HfPt2Ga2 (Pmmn) by DFT (r2SCAN) => field gradient Vzz (Hf) -7.97 ×10²¹ V/m², field gradient's asymmetry (Hf) 0.17, quadrupole coupling size (Hf) 649 MHz, highest NQR line (Hf) 139 MHz
FePtTe₄ (P2/m, monoclinic) by r2SCAN+rVV10 => field gradient Vzz (Pt) 5.83 ×10²¹ V/m², field gradient's asymmetry (Pt) 0.78
ErHg2 (P6/mmm) by DFT (r2SCAN) => field gradient Vzz (Hg) 32.4 ×10²¹ V/m², field gradient's asymmetry (Hg) 0.00, quadrupole coupling size (Hg) 304 MHz, highest NQR line (Hg) 152 MHz
La₆CoPtAu₂ (P2₁/c, monoclinic) by DFT (r2SCAN) => field gradient Vzz (Pt) 9.36 ×10²¹ V/m², field gradient's asymmetry (Pt) 0.86
PdAuSe₄ (C2/m, monoclinic) by DFT (r2SCAN) => field gradient Vzz (Au) -18.3 ×10²¹ V/m², field gradient's asymmetry (Au) 0.05, quadrupole coupling size (Au) 242 MHz, highest NQR line (Au) 121 MHz
AuGaSe₂ (Cc, monoclinic) by r2SCAN+rVV10 => field gradient Vzz (Au) -40.9 ×10²¹ V/m², field gradient's asymmetry (Au) 0.19, quadrupole coupling size (Au) 540 MHz, highest NQR line (Au) 272 MHz
cinnabar mercury telluride by r2SCAN+rVV10 => field gradient Vzz (Hg) -43.3 ×10²¹ V/m², field gradient's asymmetry (Hg) 0.09, quadrupole coupling size (Hg) 405 MHz, highest NQR line (Hg) 203 MHz
Y₁₀PtIn₃ (P6₃/mmc, hexagonal) by DFT (r2SCAN) => field gradient Vzz (Pt) 50.8 ×10²¹ V/m², field gradient's asymmetry (Pt) 0.00
Mg₄PtAg₂ (R3̄m, rhombohedral) by DFT (r2SCAN) => field gradient Vzz (Pt) -2.82 ×10²¹ V/m², field gradient's asymmetry (Pt) 0.00
SrHg₂ (Imma, orthorhombic) by DFT (r2SCAN) => field gradient Vzz (Sr) -0.20 ×10²¹ V/m², field gradient Vzz (Hg) 31.9 ×10²¹ V/m², field gradient's asymmetry (Hg) 0.07
Sc₃Ir (Pnma, orthorhombic) by DFT (r2SCAN) => field gradient Vzz (Ir) -21.9 ×10²¹ V/m², field gradient's asymmetry (Ir) 0.99, quadrupole coupling size (Ir) 433 MHz, highest NQR line (Ir) 249 MHz
Ba₂Pd₆AuBi (R3̄, rhombohedral) by DFT (r2SCAN) => field gradient Vzz (Au) 44.2 ×10²¹ V/m², field gradient's asymmetry (Au) 0.00, quadrupole coupling size (Au) 584 MHz, highest NQR line (Au) 292 MHz
Cs₄HgP₂S₈ (P1̄, triclinic) by r2SCAN+rVV10 => field gradient Vzz (Hg) -71.4 ×10²¹ V/m², field gradient's asymmetry (Hg) 0.22, quadrupole coupling size (Hg) 669 MHz, highest NQR line (Hg) 337 MHz
Ni2Pt (Pnma) by DFT (r2SCAN) => field gradient Vzz (Pt) -4.36 ×10²¹ V/m², field gradient's asymmetry (Pt) 0.65
Ta₂WAu (Cmmm, orthorhombic) by DFT (r2SCAN) => field gradient Vzz (Au) 19.9 ×10²¹ V/m², field gradient's asymmetry (Au) 1, quadrupole coupling size (Au) 263 MHz, highest NQR line (Au) 152 MHz
CaMgAu₄ (P6/mmm, hexagonal) by DFT (r2SCAN) => field gradient Vzz (Au) 20.6 ×10²¹ V/m², field gradient's asymmetry (Au) 0.00
SrPtAuBi2 (P21/m) by r2SCAN+rVV10 => field gradient Vzz (Pt) -5.98 ×10²¹ V/m², field gradient's asymmetry (Pt) 0.57
HfTi₂Ir (Immm, orthorhombic) by DFT (r2SCAN) => field gradient Vzz (Ir) 22.1 ×10²¹ V/m², field gradient's asymmetry (Ir) 0.20, quadrupole coupling size (Ir) 436 MHz, highest NQR line (Ir) 219 MHz
Ag₄Au₄Sn (I4/mmm, tetragonal) by DFT (r2SCAN) => field gradient Vzz (Au) -3.00 ×10²¹ V/m², field gradient's asymmetry (Au) 0.20, quadrupole coupling size (Au) 39.6 MHz, highest NQR line (Au) 20.0 MHz
AuScSe₂ (R3̄m, rhombohedral) by r2SCAN+rVV10 => field gradient Vzz (Au) -40.6 ×10²¹ V/m², field gradient's asymmetry (Au) 0.00, quadrupole coupling size (Au) 537 MHz, highest NQR line (Au) 269 MHz
CaYZnIn (P4mm, tetragonal) by DFT (r2SCAN) => field gradient Vzz (In) -7.12 ×10²¹ V/m², field gradient's asymmetry (In) 0.00
Ca₄PdAu (P4/mmm, tetragonal) by DFT (r2SCAN) => field gradient Vzz (Au) -3.37 ×10²¹ V/m², field gradient's asymmetry (Au) 0.00, quadrupole coupling size (Au) 44.5 MHz, highest NQR line (Au) 22.3 MHz
PdPtAu (C2/m, monoclinic) by DFT (r2SCAN) => field gradient Vzz (Au) -1.94 ×10²¹ V/m², field gradient's asymmetry (Au) 0.82, quadrupole coupling size (Au) 25.6 MHz, highest NQR line (Au) 14.2 MHz
V₃Ir₂Pt₃ (Immm, orthorhombic) by DFT (r2SCAN) => field gradient Vzz (Ir) 2.95 ×10²¹ V/m², field gradient's asymmetry (Ir) 0.80, quadrupole coupling size (Ir) 58.2 MHz, highest NQR line (Ir) 32.0 MHz
Ba₃Au₂In₇ (R3̄m, rhombohedral) by DFT (r2SCAN) => field gradient Vzz (Au) -11.5 ×10²¹ V/m², field gradient's asymmetry (Au) 0.00, quadrupole coupling size (Au) 152 MHz, highest NQR line (Au) 76.2 MHz
WMnRhIr (Pmmm, orthorhombic) by DFT (r2SCAN) => field gradient Vzz (W) 2.64 ×10²¹ V/m², field gradient's asymmetry (W) 0.32, field gradient's asymmetry (Mn) 0.04
Mg₂Ir (I4/mmm, tetragonal) by DFT (r2SCAN) => field gradient Vzz (Ir) 8.30 ×10²¹ V/m², field gradient's asymmetry (Ir) 0.00
PbHgBr₄ (C2/m, monoclinic) by r2SCAN+rVV10 => field gradient Vzz (Hg) -5.71 ×10²¹ V/m², field gradient's asymmetry (Hg) 0.84, quadrupole coupling size (Hg) 53.5 MHz, highest NQR line (Hg) 29.7 MHz
AuC₃NH₅Cl (P2₁/m, monoclinic) by r2SCAN+rVV10 => field gradient Vzz (N) 0.64 ×10²¹ V/m², field gradient's asymmetry (N) 0.51, quadrupole coupling size (N) 0.319 MHz, highest NQR line (N) 0.280 MHz, field gradient Vzz (Au) -62.5 ×10²¹ V/m², field gradient's asymmetry (Au) 0.01
CoIrTe₆ (R3̄, rhombohedral) by DFT (r2SCAN) => field gradient Vzz (Ir) -1.84 ×10²¹ V/m², field gradient's asymmetry (Ir) 0.00
KAuBr₂ (R3̄m, rhombohedral) by r2SCAN+rVV10 => field gradient Vzz (Au) -36.1 ×10²¹ V/m², field gradient's asymmetry (Au) 0.00
AuSb3Se3 (P21/m) by r2SCAN+rVV10 => field gradient Vzz (Au) -10.1 ×10²¹ V/m², field gradient's asymmetry (Au) 0.47, quadrupole coupling size (Au) 133 MHz, highest NQR line (Au) 69.2 MHz